Computed values

Compound	System	Theory	Remark	Result
Pd5 cluster on Al(111)	lowest-energy 3D or upright configuration	r2SCAN+rVV10	-	shortest Pd-Pd distance within the cluster 2.68 Å; shortest distance to a surface Al atom 2.36 Å; net Hirshfeld spin moment on the cluster 0.0 μB; adhesion energy against the free cluster frozen in this shape (positive if bound) 13.53 eV
Pd_2 on Si(100)-(2×1) fully terminated by H at one H per dimer atom	putative global minimum, including any reaction with the surface	r2SCAN+rVV10	an atom lies within the surface; it reacts with the surface, and a lower structure may well be missing	shortest Pd-Pd distance within the cluster 2.97 Å; shortest distance to a surface Si atom 2.33 Å; net Bader charge on the cluster -0.99 e; net Hirshfeld spin moment on the cluster 0.0 μB; adhesion energy against the free cluster frozen in this shape (positive if bound) 7.08 eV